Ga<sub>6</sub>NPSb<sub>4</sub> [Pmm2, orthorhombic] was studied in PET-OMat-S (machine-learned potential), where its frequency of the highest optical mode at Γ in the computed cell equals 531.1 1/cm.
Within DFT (r2SCAN), W2Al2SO7 [Imm2] is found to have a frequency of the highest optical mode at Γ in the computed cell of 873.5 1/cm.
rhombohedral LaGaO3 [R-3c] was studied in DFT (r2SCAN), where its frequency of the highest optical mode at Γ in the computed cell equals 718.9 1/cm.
NiPt<sub>2</sub>Fe [P4/mmm, tetragonal] was studied in PET-OMat-S (machine-learned potential), where its frequency of the highest optical mode at Γ in the computed cell equals 234.4 1/cm.
PtAu3Al8 [Pm-3m] was studied in EAM (force field), where its frequency of the highest optical mode at Γ in the computed cell equals 236.3 1/cm and its E<sub>mix</sub> (ref. AuAl<sub>2</sub> and PtAl<sub>2</sub>, both Fm-3m) equals 36.94 meV per atom.
Within DFT (PBEsol), CsRbNa<sub>2</sub>Cd<sub>2</sub>O<sub>4</sub> [Cm, monoclinic] is found to have a frequency of the highest optical mode at Γ in the computed cell of 468.8 1/cm and an E<sub>mix</sub> (ref. CsNaCdO<sub>2</sub> and RbNaCdO<sub>2</sub>, both C2/m) of 1.121 meV per atom.
Within PET-MAD-S 1.6 (machine-learned potential), Mg<sub>2</sub>Sc<sub>2</sub>Zn [I4/mmm, tetragonal] (remark: doubtful: it relaxed to a cell whose proportions differ from the given one's by over 8%) is found to have a frequency of the highest optical mode at Γ in the computed cell of 265.0 1/cm.
SrNi2SiGe [Fmm2] was studied in MACE-MPA-0 (machine-learned potential), where its frequency of the highest optical mode at Γ in the computed cell equals 282.7 1/cm and its E<sub>mix</sub> (ref. SrNi<sub>2</sub>Si<sub>2</sub> and SrNi<sub>2</sub>Ge<sub>2</sub>, both I4/mmm) equals -3.868 meV per atom.
Within hybrid DFT (HSE06), ScGaWO<sub>6</sub> [P-31c, trigonal] is found to have a frequency of the highest optical mode at Γ in the computed cell of 841.4 1/cm.
Within DFT (PBEsol), AgSbSe<sub>2</sub>S [Cmc2<sub>1</sub>, orthorhombic] is found to have a frequency of the highest optical mode at Γ in the computed cell of 325.9 1/cm.
Within hybrid DFT (HSE06), Co3IrSb4Te4 [R3] is found to have a frequency of the highest optical mode at Γ in the computed cell of 262.7 1/cm and an E<sub>mix</sub> (ref. IrSbTe and CoSbTe, both P213) of 6.345 meV per atom.
Cs<sub>2</sub>KInBrCl<sub>3</sub> [Pm, monoclinic] was studied in PET-OMAD-S (machine-learned potential), where its frequency of the highest optical mode at Γ in the computed cell equals 132.3 1/cm and its E<sub>mix</sub> (ref. Cs<sub>2</sub>KInBr<sub>4</sub> and Cs<sub>2</sub>KInCl<sub>4</sub>, both P2/m) equals 3.449 meV per atom.
Mg4S2SeTe [Cm] was studied in DFT (PBEsol), where its frequency of the highest optical mode at Γ in the computed cell equals 327.0 1/cm.
RbAgSe [P4/nmm] was studied in hybrid DFT (HSE06), where its frequency of the highest optical mode at Γ in the computed cell equals 135.8 1/cm.
MgPd<sub>2</sub>Al [P4/mmm, tetragonal] was studied in PET-OMat-S (machine-learned potential), where its frequency of the highest optical mode at Γ in the computed cell equals 297.9 1/cm.
Within hybrid DFT (HSE06), KTlPdClBr3 [Pm] is found to have a frequency of the highest optical mode at Γ in the computed cell of 300.4 1/cm and an E<sub>mix</sub> (ref. Tl<sub>2</sub>PdClBr<sub>3</sub> and K<sub>2</sub>PdClBr<sub>3</sub>, both Amm2) of 0.662 meV per atom.
Within hybrid DFT (HSE06), Zn2SnSiAs3P [P1] is found to have a frequency of the highest optical mode at Γ in the computed cell of 444.6 1/cm and an E<sub>mix</sub> (ref. Zn<sub>2</sub>SnSiAs<sub>4</sub> and Zn<sub>2</sub>SnSiP<sub>4</sub>, both I-4) of 3.199 meV per atom.
Within hybrid DFT (HSE06), InGa<sub>3</sub>PSb<sub>3</sub> [Pmm2, orthorhombic] is found to have a frequency of the highest optical mode at Γ in the computed cell of 330.4 1/cm.
Lu<sub>2</sub>TaNbSe<sub>8</sub> [P2, monoclinic] was studied in DFT (PBEsol), where its frequency of the highest optical mode at Γ in the computed cell equals 277.5 1/cm.
ZrO<sub>2</sub> [C2/m, monoclinic] was studied in DFT (r2SCAN), where its frequency of the highest optical mode at Γ in the computed cell equals 813.9 1/cm.
KNaTeBr<sub>2</sub>Cl<sub>4</sub> [C2, monoclinic] was studied in r2SCAN+D3(BJ)-ATM, where its frequency of the highest optical mode at Γ in the computed cell equals 266.5 1/cm and its E<sub>mix</sub> (ref. KNaTeBr<sub>6</sub> and KNaTeCl<sub>6</sub>, both P312) equals -1.222 meV per atom.
Sr6Ca2N4Se [R3m] was studied in DFT (PBEsol), where its frequency of the highest optical mode at Γ in the computed cell equals 434.5 1/cm and its E<sub>mix</sub> (ref. Ca<sub>8</sub>N<sub>4</sub>Se and Sr<sub>8</sub>N<sub>4</sub>Se, both F-43m) equals -1.750 meV per atom.
K<sub>3</sub>TlIn<sub>2</sub>I<sub>6</sub> [Cm, monoclinic] was studied in hybrid DFT (HSE06), where its frequency of the highest optical mode at Γ in the computed cell equals 106.0 1/cm and its E<sub>mix</sub> (ref. KTlI<sub>2</sub> and KInI<sub>2</sub>, both R3m) equals -0.003 meV per atom.
CsRb<sub>4</sub>AgO<sub>2</sub>Te [P4/mmm, tetragonal] was studied in r2SCAN+D4, where its frequency of the highest optical mode at Γ in the computed cell equals 526.9 1/cm and its E<sub>mix</sub> (ref. Cs<sub>5</sub>AgO<sub>2</sub>Te and Rb<sub>5</sub>AgO<sub>2</sub>Te, both P4/mmm) equals 2.378 meV per atom.